SnPTe₃ (space group #11) by DFT-r2SCAN => mean distance between the phosphorus site and the 6 closest atoms 2.848 angstrom
Te2AsPCl2 (space group Cm) by r2SCAN+D3(BJ) => mean distance between the phosphorus site and the 6 closest atoms 2.795 angstrom
La8P2Te4SeS (space group C2/m) by DFT-r2SCAN => mean distance between the phosphorus site and the 6 closest atoms 2.965 angstrom
Sc₄PTeSeS (space group #10) by DFT-r2SCAN => mean distance between the phosphorus site and the 6 closest atoms 2.624 angstrom